crystal  symmetry  method  remark  result
C5H4Cl2Cu3N3  P21/m, #11  r²SCAN+rVV10  -  per-atom electron population of the occupied Cu(3d) states 9.7; occupied Cu 3d band centre relative to the VBM -1.38 eV; per-atom electron population of the occupied C(2p) states 2.5; occupied C 2p band centre relative to the VBM -6.19 eV; per-atom electron population of the occupied N(2p) states 3.4; occupied N 2p band centre relative to the VBM -5.62 eV
AlBa2Sn2  Ibam, #72  r²SCAN  metallic, and in good metals electrons carry most of the heat  Pugh's ratio B/G 2.00; speed of sound (longitudinal) 3.25 km s⁻¹; v_t 1.78 km s⁻¹; Debye sound velocity v_D 1.98 km s⁻¹; Θ_D 176 K; κ_min 0.34 W/m·K
Ba5Mo2N7  P-1, #2  r²SCAN shifted to the HSE06 gap  -  n_∞ 2.47; high-frequency dielectric constant 6.09; index of refraction at 589 nm 2.66; birefringence Δn at long wavelengths 0.123; Δn at 589 nm 0.327; direct optical absorption onset E_onset at 1 μm⁻¹ 1.81 eV
As2IrMnSr  I-4m2, #119  r²SCAN  -  ρλ product along the least favorable axis 39.5 ×10⁻¹⁶ Ω m²
Ti2CrNi  Fm-3m  r²SCAN  -  closest Ti–Cr contact distance 2.59 Å; closest Ti–Ni contact distance 2.59 Å
CeCsF6  P42/m, #84  HSE06  -  magnitude of the largest F magnetic moment within atomic spheres 0.49 μB
ferrobustamite (Ca5FeO18Si6)  -  r²SCAN+U  -  total magnetic moment per atom 0.13 μ_B/atom
S2SnY3  Immm, #71  r²SCAN  -  E_F-referenced center of mass of the occupied S 3p partial DOS -5.08 eV
MgAg14Al  Amm2  r²SCAN  -  average Mg Bader charge 1.57 e; average Ag Bader charge -0.16 e; average Al Bader charge 0.65 e
SrZr(PO4)2  P-1  r²SCAN  -  hole effective mass at 16° from the a axis 3.6 m₀; hole effective mass m_h* at 19° from the (001) normal 4.4 m₀; effective hole mass at 20 degrees from the direction perpendicular to the a–c plane 19 m₀
La2Ni4Ge3Si  P-4m2  r²SCAN  -  bulk modulus K 123 GPa
TcTiW  Cmcm, #63  r²SCAN  -  mean interband ε″ (800–2500 nm) 26
Tl3CoCl6  Cmc21  r²SCAN+U+rVV10  -  ρλ product along the least favorable axis 192 ×10⁻¹⁶ Ω m²; current spin polarisation P -90 %
Gd6CoTe2  P-62m  r²SCAN+rVV10  -  electric field gradient (EFG) V_zz at cobalt nuclei 10.7 ×10²¹ V/m²; Co-site field-gradient asymmetry parameter 0.00; abs(C_Q) for Co 109 MHz; max. NQR freq. (Co) 23.4 MHz; electric field gradient (EFG) V_zz at tellurium nuclei -9.47 ×10²¹ V/m²; Te-site field-gradient asymmetry parameter 0.00
RbZnMoF6  Imma  r²SCAN+U  -  hole effective mass along b 1.5 m₀; hole effective mass along the a axis 22 m₀
F3SV  P21/c, #14  r²SCAN+U  -  total magnetic moment per atom 0.00 μ_B/atom